DFT results

Formula, Space group, Case, Functional, Remark, Mean density of states in a window of roughly ±0.2 eV centred on EF [states/eV per atom]
Mg5Zr4, I4/mmm, -, DFT-HSE06, -, 0.460
Ga4AlN2P3, R3m, -, optB88-vdW, -, 0.058
Sc5SnBi4, I4/m, "(110) surface, 19.8 Å film", DFT-PBEsol, -, 0.389
PtZn3, -, "(100)-oriented film, thickness of about 8 Å, with substitution of the outermost Pt by Ni", DFT-HSE06, doubtful, 0.251